{"compound": "Zr3In", "space_group": "Pm-3n", "method": "r²SCAN", "phonon-limited resistivity at 300 K [μΩ cm]": 59.1}
{"compound": "Ca2LaNi", "space_group": "P4mm", "method": "PET-OMat-S (machine-learned potential)", "shear modulus (Hill average) [GPa]": 12.15, "Young's modulus (Hill average) [GPa]": 31.91, "elastic constant C11 [GPa]": 65.60, "elastic constant C12 [GPa]": 12.80, "elastic constant C13 [GPa]": 16.51, "elastic constant C33 [GPa]": 39.67}
{"compound": "Zr2SnSe6", "space_group": "P-3m1, #164", "method": "GGA-PBEsol", "computed smallest direct gap [eV]": 0.940}
{"compound": "TiPd2In", "space_group": "Fm-3m, #225", "method": "rVV10", "density of states within about 0.2 eV of the Fermi level [states/eV per atom]": 0.887, "mean Fermi velocity [10⁵ m/s]": 3.040, "shear modulus (Hill average) [GPa]": 28.87, "Young's modulus (Hill average) [GPa]": 81.04, "elastic constant C11 [GPa]": 151.0, "elastic constant C12 [GPa]": 134.1}
{"compound": "TaNbP2", "space_group": "Pmm2, #25", "method": "r2SCAN+SOC", "density of states within about 0.2 eV of the Fermi level [states/eV per atom]": 0.093}
{"compound": "CsRbY2O4", "space_group": "P-6m2, #187", "system": "fixed CsRbLa2O4 cell", "method": "WC", "computed smallest direct gap [eV]": 2.894}
{"compound": "ScPt5Si", "space_group": "P4/mmm, #123", "method": "MS-PBEl", "formation energy [eV/atom]": -0.97}
{"compound": "TaNbMoPd", "space_group": "F-43m, #216", "method": "WC", "computed band gap [eV]": 0.00}
{"compound": "La2CuAuZn4Sn2", "space_group": "Amm2, #38", "method": "PET-OMAD-S (machine-learned potential)", "bulk modulus [GPa]": 78}
{"compound": "SnGeSi6", "space_group": "P-42m", "method": "r²SCAN", "lattice constant a [Å]": 5.604, "lattice constant c [Å]": 5.611, "density [g/cm³]": 3.391, "mean distance to the nearest neighbour [Å]": 2.406}
{"compound": "TiIrRhPt", "space_group": "Pmmm, #47", "system": "+3% [100] uniaxial strain, lateral dimensions fixed", "method": "r²SCAN", "computed band gap [eV]": 0.00}
{"compound": "InAlSb2", "space_group": "P3m1", "method": "LDA (VWN)", "computed smallest direct gap [eV]": 0.254}
{"compound": "Lu2AuO2", "space_group": "I4/mmm, #139", "method": "r²SCAN", "volume [Å³/atom]": 16.6}
{"compound": "TiMo2", "space_group": "Cmmm, #65", "system": "fixed TiNb2 cell", "method": "optB88-vdW", "computed band gap [eV]": 0.00}
{"compound": "Rh2ZnAl", "space_group": "Fm-3m, #225", "system": "[001] axis strained uniaxially by -1%", "method": "MACE-MPA-0 (machine-learned potential)", "energy relative to the unstrained cell [meV/atom]": 0.941, "uniaxial stress, positive in tension [GPa]": -2.240}
{"compound": "SnCd4Se2Te3", "space_group": "Cm", "system": "on the lattice of SnGe4Se2Te3", "method": "AM05", "density of states within about 0.2 eV of the Fermi level [states/eV per atom]": 0.134}
{"compound": "RbKH2Cl4", "space_group": "I422, #97", "method": "r2SCAN+D4", "mean electronic relative permittivity": 2.451, "long-wavelength refractive index (mean over directions)": 1.566, "birefringence (extraordinary less ordinary index)": -0.120}
{"compound": "orthorhombic perovskite lanthanum gallium oxide", "method": "r²SCAN", "lowest optical phonon at the zone centre (negative if imaginary) [cm⁻¹]": 65.87}
{"compound": "ScPt2In", "space_group": "P4/mmm, #123", "method": "WC+SOC", "remark": "doubtful", "mean Fermi velocity [10⁵ m/s]": 5.251}
{"compound": "CdMgS2", "space_group": "Pmn21", "system": "+2.4% uniaxial strain along [001]", "method": "r2SCANh", "computed band gap [eV]": 3.00}
{"compound": "Au2Al2SSe3", "space_group": "C2", "method": "r²SCAN", "lowest optical phonon at the zone centre (negative if imaginary) [cm⁻¹]": 41.69, "mean electronic relative permittivity": 6.713, "long-wavelength refractive index (mean over directions)": 2.591}
{"compound": "L12 CrNi3", "space_group": "Pm-3m", "method": "SCAN", "remark": "doubtful: it includes the strain energy of another functional's geometry", "formation energy [eV/atom]": -0.03}
{"compound": "Hf2CN", "space_group": "Pmma, #51", "method": "r2SCAN+SOC", "volume [Å³/atom]": 12.0}
{"compound": "CuGaCl4", "space_group": "I-4, #82", "method": "HSEsol", "computed band gap [eV]": 4.00}